Simulation summary

With rSCAN, we obtain for rhombohedral Ca2AuO2Cl [#166] (+2% biaxial strain in the (0001) plane, other dimensions held) a calculated E_gap of 3.27 eV. With DFT (r2SCAN), we obtain for Sc2BiSb [P63/mmc] a density of states within about 0.4 eV of the Fermi energy of 0.230 states/eV per atom and an energy relative to the P3m1 ordering with 25% unlike pairs of -5.763 meV per atom. With DFT (PBEsol), we obtain for trigonal CuAg3Au3In3 [#156] a mean atomic volume of 19.3 Å³/atom. Calculations on Hg7Se5Te2 [R3m] (+1.5% biaxial strain in the (0001) plane) with mBEEF yield a calculated E_gap of 0.00 eV. Calculations on monoclinic Sc2Bi2Sb2Te9 [#8] (at 1 GPa) with PET-MAD-S 1.6+D3(BJ) (machine-learned potential) yield a mean atomic volume of 31.6 Å³/atom. Calculations on triclinic ordered NiBr0.5Cl1.5 [#2] (P-1 order with 43% unlike pairs) with r2SCAN+rVV10 yield a calculated E_gap of 0.25 eV. Calculations on Ti6ZnGa [Pm-3] (+1.5% biaxial strain in the (001) plane) with DFT (r2SCAN) yield a mass density of 5.339 g/cm3, an average nearest-neighbor distance of 2.601 angstrom, a distance from zinc to the closest atom in its first coordination shell of 2.810 angstrom, a maximum first-shell bond length around zinc of 2.860 angstrom and an out-of-plane strain ε⊥ for the (001) orientation of -0.769 %. Calculations on orthorhombic Ag7Al [#69] with hybrid DFT (HSE06) (remark: without LO-TO splitting) yield a highest optical phonon frequency at Γ of 185 cm^-1. Calculations on CuPt-ordered GaP0.5As0.5 [#160] with DFT (PBEsol) yield a mh* (harmonic average over directions) of 0.140 m_0. With DFT (LDA), we obtain for trigonal Mn2FeCoNi2 [#156] (on the lattice of Mn2FePtNi2) a density of states within about 0.2 eV of the Fermi energy of 1.198 states/eV per atom, an electron spin polarization in an energy window around EF of -65.15 % and a largest local magnetic moment (spin contribution) of 3.420 μ_B. With PET-OMat-S (machine-learned potential), we obtain for tetragonal CrAg3Te4 [#111] an energy per atom referenced to the P-43m atomic arrangement of 16.65 meV per atom. With revM06, we obtain for Pb4S3Te [C2/m] a calculated minimum vertical band gap of 2.243 eV. With DFT (PBEsol), we obtain for HfWSiGe [P21/m] a mean atomic volume of 16.0 Å³/atom. Calculations on triclinic C2H7N3Se2 [#2] with r2SCAN+D3(BJ) yield an electron band mass of 1.46 m_0. With DFT (r2SCAN), we obtain for hexagonal WAu5 [#189] a mean atomic volume of 17.1 Å³/atom. With hybrid DFT (HSE06), we obtain for orthorhombic Fe3Co3Pt2 [#69] (-0.75% biaxial strain in the (010) plane) (remark: doubtful: the cells may be in different spin or electronic states, so their differences needn't come from the stated change) a net magnetization of 2.01 μB/atom. With BEEF-vdW, we obtain for cubic BiTe [#225] (remark: doubtful) an average electron speed at the Fermi level of 10.87 10⁵ m/s. Calculations on trigonal Hf4S4Se3Te [#156] with rev-vdW-DF2 yield a mean atomic volume of 24.1 Å³/atom. Calculations on orthorhombic Mn2IrAl2B2 [#65] (on the lattice of Mn2CoAl2B2) with DFT (PBEsol) yield a density of states within about 0.2 eV of the Fermi energy of 0.499 states/eV per atom, an electron spin polarization in an energy window around EF of 21.59 % and a largest local magnetic moment (spin contribution) of 0.365 μ_B. With DFT (PBEsol), we obtain for hexagonal TiCoSn [#189] (on the lattice of ZrCoSn) a density of states within about 0.2 eV of the Fermi energy of 0.514 states/eV per atom. Calculations on rhombohedral Zr12AlGaO2 [#148] (+1.5% biaxial strain in the (0001) plane) with DFT (PBEsol) yield a mean atomic volume of 19.4 Å³/atom. With EAM (force field), we obtain for orthorhombic Co7Cu [#44] a mean atomic volume of 11.2 Å³/atom. Calculations on trigonal Ti3Mn5Co3Zn [#156] with SevenNet-l3i5 (machine-learned potential) yield a mean atomic volume of 12.4 Å³/atom. With hybrid DFT (HSE06), we obtain for tetragonal VCu [#123] a single-crystal elastic constant C44 of 95.95 GPa.